Simulation summary

Within r²SCAN with HSE06 band edges, interstitial Na in zinc-blende GaAs (F-43m) is found to have a transition level ε(+/0) measured down from the CBM of 0.01 eV.
Ni on Sn's site in Janus SnSeS (P3m1) was studied in DFT-HSE06, where its transition level ε(2+/0) measured from the VBM equals 0.32 eV, its transition level ε(2+/0) measured down from the CBM equals 1.30 eV, its transition level ε(0/-) measured from the VBM equals 1.07 eV and its transition level ε(0/-) measured down from the CBM equals 0.56 eV.
The La self-interstitial (La_i) in tetragonal lanthanum orthovanadate (I41/amd, #141) was studied in r²SCAN with HSE06 band edges (remark: further charges may be stable), where its emission FWHM at 300 K for hole capture in charge state +2 equals 0.73 eV.
A (0001)-oriented surface of NiAs-type niobium(II) sulfide (terminated by a half-occupied layer of S, with Nb beneath) was studied in DFT-r2SCAN, where its outward relaxation of surface S atoms relative to the slab center equals -0.12 Å.
The (103) surface of Ni4Ir3 (I4/mmm) (ending in half a plane of Ir over Ir and Ni) was studied in DFT-r2SCAN, where its direction-averaged surface stress (tensile positive) equals 2.2 N/m.
The (110) surface of YbCu4Cd (F-43m) (ending in half a plane of Cu over YbCu2Cd) was studied in DFT-r2SCAN, where its outward relaxation of surface Cu atoms relative to the slab center equals -0.24 Å.
A F dopant on an O site (FO) in wolframite-type scandium orthotantalate (4g site at (0.24, 0.12, 0.59)) was studied in r²SCAN with HSE06 band edges, where its no. of unpaired e⁻ (charge +1) equals 0.00, its no. of unpaired e⁻ (charge 0) equals 1 and its no. of unpaired e⁻ (charge -1) equals 0.00.
Within r²SCAN+rVV10, a (110)-oriented surface of Ag2CuTaTe4 (P-42m, #111) (terminated by a half-occupied layer of Ag2Te2, with CuTaTe2 beneath) is found to have an outward relaxation of surface Te atoms relative to the slab center of 0.00 Å and an outward relaxation of surface Ag atoms relative to the slab center of -0.39 Å.
Within r²SCAN+rVV10, a (110)-oriented surface of La4PSe3 (Cmmm, #65) (terminated by 2 Se, with 2 La beneath and, on the other side, terminated by 2 La, with PSe beneath) is found to have a mean surface energy γ of 1.45 J m⁻² and a mean direction-averaged surface stress (tensile positive) of -0.2 N/m.
A (010)-oriented surface of Mn2Al13 (P-1, #2) (Al-terminated, with MnAl2 beneath) was studied in DFT-r2SCAN, where its electron work function equals 4.2 eV.
Within DFT-r2SCAN, a (111)-oriented surface of BaZn2Si2O7 (Cmcm, #63) (Ba-terminated, with 2 O beneath) is found to have a filled surface-state level above Ev of 0.13 eV and a direction-averaged surface stress (tensile positive) of -0.2 N/m.
Within DFT-HSE06, a Hf dopant on an In site adjacent to a vacancy on the In sublattice (HfIn–VIn) in indium gallium zinc oxide (P2/m, #10) (alloy in an ordered configuration) (remark: Hf_In–v_In can rearrange into a lower defect; the host may rearrange around v_In(0)) is found to have an association energy for neutral defects (isolated defects minus complex) of 2.16 eV.
A F dopant on a Se site (FSe) in Bi2Se2S (R3m, #160) (Wyckoff position 3a (0, 0, 0.39)) was studied in DFT-HSE06, where its transition level ε(+/0) measured from the VBM equals 1.11 eV and its transition level ε(+/0) measured down from the CBM equals 0.00 eV.
Within DD-RSH-CAM, P on Si's site in MgSi2B12 (Pnma) (site 4c at 0.42 0.25 0.1) is found to have a transition level ε(+/0) measured from the VBM of 2.65 eV and a transition level ε(+/0) measured down from the CBM of 0.09 eV.
YSeBr (Pmmn, #59) was studied in r²SCAN+rVV10, where its E_exf equals 13.6 meV/Å^2, its per-atom exfoliation energy equals 53 meV per atom, its single-layer ionization energy (IE) equals 6.71 eV and its monolayer electron affinity equals 3.86 eV.
A P dopant on a S site (PS) in lithium orthothioborate (Pnma, #62) (Wyckoff position 4c at (0.3, 0.25, 0.16), growth conditions giving the defect its lowest formation energy) was studied in r²SCAN with HSE06 band edges, where its ΔHf (EF = E_VBM + Eg/2) equals 2.61 eV.
A (10-10)-oriented surface of RbAu5 (P6/mmm, #191) (terminated by a half-occupied layer of RbAu, with Au beneath) was studied in DFT-r2SCAN, where its direction-averaged surface stress (tensile positive) equals 0.8 N/m.
Within DFT-r2SCAN, Sc2GeTe (P63/mmc) is found to have a N(EF) with SOC of 0.15 per eV per atom.
A vacancy on the vanadium sublattice (v_V) in Ca2VO4Cl (Pbcm, #57) was studied in DFT-HSE06 (remark: further charges may be stable), where its transition level ε(-/2-) measured from the VBM equals 3.36 eV, its transition level ε(-/2-) measured down from the CBM equals 1.57 eV, its transition level ε(2-/3-) measured from the VBM equals 3.88 eV, its transition level ε(2-/3-) measured down from the CBM equals 1.05 eV, its transition level ε(3-/5-) measured from the VBM equals 4.60 eV and its transition level ε(3-/5-) measured down from the CBM equals 0.34 eV.
Within r²SCAN with HSE06 band edges, C on O's site in Li4UO5 (I4/m) (site 2b at 0 0 0.5) is found to have a no. of unpaired e⁻ (charge +4) of 0.00, a no. of unpaired e⁻ (charge +3) of 1, a no. of unpaired e⁻ (charge +2) of 0.00, a no. of unpaired e⁻ (charge 0) of 2, a no. of unpaired e⁻ (charge -1) of 1 and a no. of unpaired e⁻ (charge -2) of 0.00.
A (010)-oriented surface of cesium yttrium diphosphate (P21/c, #14) (O-terminated, with O beneath, from the bulk band edges) was studied in DFT-HSE06, where its ionization energy equals 6.8 eV.
Interstitial As (As_i) diffusion in elemental silicon (Fd-3m, #227) (diamond-cubic, singly positive) was studied in DFT-r2SCAN (remark: In r2SCAN a form with the displaced host atom further from the guest, or the host further rearranged, lies up to 0.1 eV below the lowest compact form), where its migration barrier in all three dimensions equals 0.11 eV.
A C dopant on a S site adjacent to a W dopant on a Mo site (CS–WMo) in 2H-molybdenum(IV) sulfide was studied in DFT-HSE06 (remark: shallow levels aren't counted), where its highest stable charge state q_max equals 0 e and its lowest stable charge state equals -1 e.
A Cl dopant on a S site (ClS) in AuGaS2 (Cc, #9) (4a site (0.26, 0.17, 0.77), most favorable growth conditions for the defect) was studied in r²SCAN with HSE06 band edges (remark: further charges may be stable), where its formation energy E_f of the defect with charge +1 for a Fermi level at the top of the valence band equals 0.67 eV and its formation energy E_f of the defect with charge -1 for a Fermi level at the top of the valence band equals 3.27 eV.